{"formula": "substitutional W at the Si site 5.0 Å below the Si/Ti-terminated TiSi(210) surface", "case": "axes labelled so that b < c < a", "xc": "rev-vdW-DF2", "remark": "this method missed its lab check on pure metals", "substitution energy E_sub (W on the Si site, elemental solid reference states) [eV]": 3.16}
{"formula": "amorphous multicomponent oxide with In, Ga and Zn cations in a mole ratio of 3:2:1", "case": "In atom (bonded to 6 O; 3.30 Å from the defect) at an O vacancy holding two H (charge 0; as two H on metals; the missing O was bonded to 1 In, 1 Ga and 1 Zn; nearest metals Ga at 1.8 Å, Zn at 1.9 Å, In at 2.2 Å, Ga at 3.2 Å and Ga at 3.5 Å)", "xc": "r2SCAN", "remark": "such values missed their lab check, which had only other elements; a learned potential made the glass; the sign means little, as η is near 1", "¹¹⁵In NMR quadrupolar coupling parameter C_Q [MHz]": -227, "EFG tensor asymmetry": 0.94}
{"formula": "GaP (gallium phosphide)", "case": "Zr_Ga center, M_tot = 0 μ_B at q = +1, M_tot = 1 μ_B at q = 0", "xc": "r2SCAN", "remark": "such barriers missed their lab check, and real ones can be far lower", "ΔEb for e⁻ capture (Marcus), initial charge state +1 [eV]": 1.30}
{"formula": "amorphous In-Ga-Zn oxide (In:Ga:Zn = 10:1:1)", "case": "O atom (of a hydroxyl; neighbours In at 2.08 Å (which has 3 O), In at 2.21 Å (6 O), In at 2.43 Å (5 O); H at 1.017 Å; 1.02 Å from the defect) at interstitial H (charge -1; as a hydroxyl; nearest metals In at 2.6 Å, In at 2.6 Å, In at 2.7 Å, In at 2.8 Å and In at 3.1 Å)", "xc": "LAK ΔSCF on r2SCAN geometries", "remark": "a learned potential made the glass; it may ionize in a larger cell; metals trap two of the electrons, and in HSE06 such forms are almost never as stable as charge +1; without the cell's charged background, about 0.2 eV higher per unit of positive charge", "EB(O 1s) − ⟨EB(O 1s, defect-free film)⟩ [eV]": 1.30}
{"formula": "C", "sg": "Fd-3m", "case": "Si on C's site next to a vacancy of C, charge -1, spin 1/2, about C2h symmetry, nucleus: C with 3 C at 1.52 to 1.56 Å and 1 Si at 1.95 Å, 2.68 Å from the atom with the most spin, mean of 2 alike", "xc": "DD-PBE0 on HSE06 geometries", "isotropic HFCC for ¹³C [MHz]": -7.48, "axial component b of the carbon-13 hyperfine tensor (A∥ = a + 2b) [MHz]": -0.36, "integrated spin magnetization in the atom's Voronoi volume [electrons]": -0.003}
{"formula": "bare GaN(101̄0) surface", "case": "F atom (bonded to Ga of the surface; F-surface Ga 1.78 Å) of reacted SF6 (split into F3S (on N), F (on N) and 2 × F (on Ga)), θ = 1.01 nm⁻²", "xc": "HSE06 ΔSCF on r2SCAN+rVV10 geometries", "remark": "not checked against measurements; other products may be lower", "F 1s core-electron binding energy shift (ΔCEBE) relative to F bound to S in an isolated SF₆ molecule [eV]": -6.39}
{"formula": "V_N near the SiO₂/GaN interface on the polar faces of GaN", "case": "5.9 Å deep in GaN from interface 2, the N-polar (0001̄) face of GaN in contact with SiO₂, 4-fold Ga coordinated", "xc": "TASK", "remark": "one site in one model; the same calculation in HSE06 missed its lab check", "Fermi level position above the GaN VBM where the stable charge state changes between +1 and 0 [eV]": 2.48, "Fermi level position above the GaN VBM where the stable charge state changes between 0 and -1 [eV]": 2.54}
{"formula": "amorphous Ga-Zn oxide (Ga:Zn = 2:1)", "case": "O vacancy holding one H (charge 0; as H on metal; the missing O was bonded to 2 Ga and 1 Zn; nearest metals Zn at 1.7 Å, Ga at 2.1 Å, Ga at 2.5 Å, Ga at 3.0 Å and Ga at 3.2 Å)", "xc": "HSE06", "remark": "not checked against measurements; a learned potential made the glass; it may ionize in a larger cell", "energy with respect to the mean of the two adjacent charge states (positive means this state is never stable) [eV]": 0.79}
{"formula": "sapphire (alumina)", "case": "As_O center, M_tot = 1 μ_B at q = +4, M_tot = 0 μ_B at q = +3", "xc": "r2SCAN", "remark": "it has rearranged away from the named sites; an unsure charge correction; such values missed their lab check", "E_rel (q = +4, from the q = +3 geometry) [eV]": 1.54, "electron–phonon coupling strength (Huang–Rhys factor) in charge state +4, from the geometry of charge state +3": 31, "effective vibrational energy ħΩ of the charge +4 state along the +4/+3 configuration coordinate [meV]": 42, "E_rel (q = +3, from the q = +4 geometry) [eV]": 1.59, "electron–phonon coupling strength (Huang–Rhys factor) in charge state +3, from the geometry of charge state +4": 27, "effective vibrational energy ħΩ of the charge +3 state along the +4/+3 configuration coordinate [meV]": 52}
{"formula": "m-hafnium oxide", "case": "(La_Hf + Liᵢ) complex, charge +1, spin 1/2, about C1 symmetry, nucleus: Hf with 7 O at 1.99 to 2.26 Å, 2.23 Å from the atom with the most spin", "xc": "DD-PBE0 on HSE06 geometries", "integrated spin magnetization in the atom's Voronoi volume [electrons]": -0.013}
{"formula": "reaction CH3OH* → CH3* + OH* on Ir(111) precovered with 1.9 hfac per nm²", "case": "1.61 nm² cell, hfac: hexafluoroacetylacetonate", "xc": "harmonic transition-state theory on rev-vdW-DF2", "remark": "this method missed its lab check on clean surfaces' barriers", "log10(k1/s⁻¹), forward step, T = 200 °C": -8.7, "log10(k1/s⁻¹), forward step, T = 300 °C": -4.9, "log10(k1/s⁻¹), forward step, T = 400 °C": -2.2, "log10 of the reactive sticking coefficient at 300 °C, neglecting site blocking by the layer": -14.4}
{"formula": "monoclinic zirconia", "case": "(Ga_Zr + Nb_Zr) complex, lowest-energy structure taken separately for each charge", "xc": "HSE06", "remark": "the pair may not be bound; its two charges lie on unlike sites or axes; not checked against measurements", "charge-state transition level (1-/2-) referenced to the VBM [eV]": 4.67, "dε(-1/-2)/dP, referenced to the VBM [meV/GPa]": 18, "pressure derivative of the (-1/-2) level depth below the conduction-band minimum [meV/GPa]": -21}
{"formula": "bare Nb(110)", "case": "ordered monolayer of the thiol C8H18S (R-SH → RS* + ½ H2, R = octyl), 3.72 molecules per nm², 2 per cell", "xc": "rev-vdW-DF2", "remark": "this kind of calculation missed its lab check; such changes were mostly too negative", "work function shift ΔΦ on coating [eV]": -1.90}
{"formula": "amorphous multicomponent oxide with In, Ga and Zn cations in a mole ratio of 2:1:3", "case": "O atom (bonded to 4 Zn; 3.03 Å from the defect) at interstitial H (charge -1; as a hydroxyl; nearest metals Zn at 2.4 Å, Zn at 2.5 Å, Ga at 2.5 Å, In at 2.8 Å and Ga at 3.0 Å)", "xc": "LAK on r2SCAN geometries", "remark": "such values missed their lab check; a learned potential made the glass; metals trap two of the electrons, and in HSE06 such forms are almost never as stable as charge +1; includes a lasting rearrangement of the glass", "C_Q (e²qQ/h) of ¹⁷O [MHz]": 1.71}
{"formula": "copper interstitial close to the amorphous HfO₂/amorphous In₃GaZn₂O₈ interface", "case": "0.5 Å deep in a-In₃GaZn₂O₈ from interface 2, coordination 4 O + 1 Zn (q = +3), 2 O + 1 Zn (q = +1)", "xc": "r2SCAN", "remark": "one site in one model; shallow levels aren't counted; includes a wider rearrangement of the stack", "thermodynamically stable charge state with EF at the valence band maximum of amorphous In₃GaZn₂O₈ [e]": 3, "equilibrium charge state at EF = EC in a-In₃GaZn₂O₈ [e]": 2}
{"formula": "amorphous multicomponent oxide with In, Ga and Zn cations in a mole ratio of 1:3:2", "case": "In atom (bonded to 5 O at 2.04 to 2.18 Å), quenched, defect-free, sample ID 8", "xc": "r2SCAN with semicore states", "remark": "such values missed their lab check, which had only other elements; a learned potential made the glass", "¹¹⁵In NMR quadrupolar coupling parameter C_Q [MHz]": -145}
{"formula": "amorphous multicomponent oxide with In, Ga and Zn cations in a mole ratio of 5:1:3", "case": "O atom (bonded to 3 In and 1 Ga; to 2 In, 1 Ga and 1 Zn without the defect; 2.74 Å from the defect) at interstitial H (charge -1; as a hydroxyl; nearest metals Zn at 2.6 Å, In at 2.6 Å, Ga at 2.6 Å, Zn at 2.6 Å and Ga at 2.7 Å)", "xc": "HSE06 on r2SCAN geometries", "remark": "such values missed their lab check; a learned potential made the glass; it may ionize in a larger cell; metals trap two of the electrons, and in HSE06 such forms are almost never as stable as charge +1; includes a lasting rearrangement of the glass", "C_Q (e²qQ/h) of ¹⁷O [MHz]": 4.17}
{"formula": "transition state of the gas-phase protolysis Si(CH3)3(N(CH3)2) + CH3SH → Si(CH3)2(N(CH3)2)(SCH3) + CH4", "case": "on the singlet potential energy surface", "xc": "ωB97X-D3(BJ)", "length of the forming H–C bond [Å]": 1.28, "Mayer bond order of the incipient H···C bond": 0.48}
{"formula": "a Ge dangling bond (backed by two Ge and one O) near the interface of GeO2 on Ge(001)", "case": "0.9 Å into the Ge from interface 1, total charge 0, reaction: among the atoms of Ge-Cl + H2O, a step that breaks Ge-Cl and O-H and forms Ge-O, Ge-Cl, Ge-O and O-H", "xc": "r2SCAN", "remark": "one path at one site in one model; a more direct path may be much lower; may include a change elsewhere in the stack; more than one step, with one saddle converged; not checked against measurements", "transition-state energy relative to the isolated neutral passivated site and gas-phase H₂O [eV]": 0.33}
{"formula": "AlH₂I(a) → AlH₂(a) + I(a) on the Al-terminated (100) face of NiAl", "xc": "harmonic transition-state theory on RPBE//rev-vdW-DF2", "log10(k1/s⁻¹), forward step, T = 200 °C": 11.5, "log10(k1/s⁻¹), forward step, T = 300 °C": 11.6, "log10(k1/s⁻¹), forward step, T = 400 °C": 11.7, "common logarithm of the rate constant of the back reaction in s⁻¹ per site, at 300 °C and unit coverages": 7.1, "common logarithm of the reaction probability per molecule striking the surface from the gas at 300 °C": 0.0}
{"formula": "amorphous Ga-Zn-O with Ga:Zn = 1:2", "case": "O atom (bonded to 4 Zn at 1.95 to 2.00 Å), quenched, defect-free, sample ID 6", "xc": "r2SCAN with semicore states", "remark": "such values missed their lab check; a learned potential made the glass", "C_Q (e²qQ/h) of ¹⁷O [MHz]": -0.86}
{"formula": "C40 TaSi2(0001) / 4 atomic planes of hcp Ru(0001) / C40 TaSi2(0001) junction", "case": "listed bottom to top, 1:3:1 surface-cell match, strain ≤ 1.3%, close-packed rows parallel", "xc": "r2SCAN", "remark": "this method missed its lab check; an idealized interface; a layer is distorted or partly rebuilt; a lower structure may exist", "work of adhesion (between the lower TaSi2 and the Ru) [J/m²]": 5.16}
{"formula": "Cl-for-O substitution in amorphous In-Ga oxide with 1 In to every 2 Ga", "case": "avg. over sites", "xc": "HISS", "remark": "a learned potential made the glass; not checked against measurements", "Fermi level, counted upwards from the conduction band minimum, at which the ion takes two electrons and parts into a neutral O vacancy and a distant ion (charge +1) [eV]": 0.19}
{"formula": "MgZnSe₂", "sg": "P4̄m2, no. 115", "case": "Pb_Mg center, alloy with an ordered atomic arrangement", "xc": "DD-RSH-CAM", "shortest Pb–Se bond length, q = +2 [Å]": 2.62, "Δr(Pb) from the lattice site, q = +2 [Å]": 0.01, "shortest Pb–Se bond length, q = +1 [Å]": 2.74, "Δr(Pb) from the lattice site, q = +1 [Å]": 0.01, "shortest Pb–Se bond length, q = 0 [Å]": 2.85, "Δr(Pb) from the lattice site, q = 0 [Å]": 0.02}
{"formula": "AlN (aluminum nitride)", "case": "Co_Al center, charge 0, spin 2, about Cs symmetry, nucleus: Al with 4 N at 1.89 to 1.91 Å, 3.06 Å from the atom with the most spin", "xc": "r2SCAN on HSE06 geometries", "remark": "the isotropic part lacks core polarization", "isotropic hyperfine parameter a for ²⁷Al [MHz]": 3.50, "b(²⁷Al) = (A∥ − A_iso)/2 [MHz]": 0.91}
{"formula": "Sb₂Te₃ (antimony telluride)", "case": "recoiling Te atom, tetradymite-type host, struck atom bonded to 6 Sb, 140-atom supercell, 0 K, lattice from r2SCAN+rVV10, kick about 3° from [112̄0], 45° from a neighbour bond, straight-line path 0.2 Å from the Te atom 4.3 Å ahead, one MD trajectory after a 22.6 eV recoil", "xc": "r2SCAN molecular dynamics", "displacement of the primary knock-on atom from its lattice site at 78.05 fs [Å]": 2.70, "displacement of the primary knock-on atom from its lattice site at 116.8 fs [Å]": 2.79, "displacement of the primary knock-on atom from its lattice site at 177.56 fs [Å]": 2.96, "displacement of the primary knock-on atom from its lattice site at 267.11 fs [Å]": 3.09, "displacement of the primary knock-on atom from its lattice site at 394.61 fs [Å]": 3.40, "displacement of the primary knock-on atom from its lattice site at 589.61 fs [Å]": 4.03}
{"formula": "gaseous V(NtBu)I3", "case": "name: (tert-butylimido)triiodovanadium", "xc": "binary-encounter-Bethe (BEB) theory on G0W0 levels//ωB97X-D3(BJ)", "remark": "not checked against measurements", "maximum total electron-impact ionization cross section [Å²]": 33.5, "energy of the electron-impact ionisation cross-section maximum [eV]": 63}
{"formula": "gaseous AlMe2(Me-amd)", "case": "name: (N,N'-dimethylacetamidinato)dimethylaluminium", "xc": "CCSD(T)//ωB97X-D3(BJ)", "remark": "not checked against measurements; the ion is at best metastable", "first VDE of the corresponding monoanion [eV]": 0.41}
{"formula": "Ga₇AlAs₈", "sg": "F4̄3m, no. 216", "case": "Ir_Al center, alloy with an ordered atomic arrangement", "xc": "r2SCAN with HSE06 band edges", "remark": "spin-orbit coupling matters here, and is left out; less sure for a partly filled d or f shell; a lower state may be missing", "charge-state transition level (1+/0) referenced to the VBM [eV]": 0.68, "charge-state transition level (1+/0) under the CBM [eV]": 0.80, "charge-state transition level (0/1-) referenced to the VBM [eV]": 0.98, "charge-state transition level (0/1-) under the CBM [eV]": 0.51}
{"formula": "the reaction Ru(Me-amd)2(CO)2* → Ru(CH3NC(CH3)NCH2)(Me-amd)(CO)2* + H* on Ru(0001) precovered with 1.3 Me-amd per nm²", "case": "1.59 nm² cell, Me-amd: N,N'-dimethylacetamidinate", "xc": "harmonic transition-state theory on rev-vdW-DF2", "remark": "this method missed its lab check on clean surfaces' barriers; the search may have missed a lower arrangement of the layer; may be too fast, as any rise to the separated fragments isn't counted", "log10(k1/s⁻¹), forward step, T = 200 °C": 9.6, "log10(k1/s⁻¹), forward step, T = 300 °C": 10.2, "log10(k1/s⁻¹), forward step, T = 400 °C": 10.6, "log10 of the reactive sticking coefficient at 300 °C, neglecting site blocking by the layer": 0.0}
{"formula": "wet-etch step in which water, helped by NH₃, breaks the Si-Si bond of SiH(OH)-Si on an edge of a ten-atom silicon cluster terminated by H (cluster model of the (100) Si face)", "case": "3 additional explicit water molecules, 1 M etchant, direct pathway without adduct formation", "xc": "ωB97M-V/C-PCM//B3LYP-D4", "remark": "this method missed its lab check; the change with temperature is unreliable", "log10 of the per-bond transition state theory rate in s⁻¹ at 80 °C in 1 M etchant": 3.3}
{"formula": "one extra Sn atom in amorphous SiC:H containing 42% H", "case": "charge state q = +2, electron chemical potential at midgap, average over the cells' most stable sites", "xc": "HSE06 on r2SCAN geometries", "remark": "not checked against measurements; the glass is a bond-switching model", "solution energy relative to an isolated Sn atom [eV]": 1.63}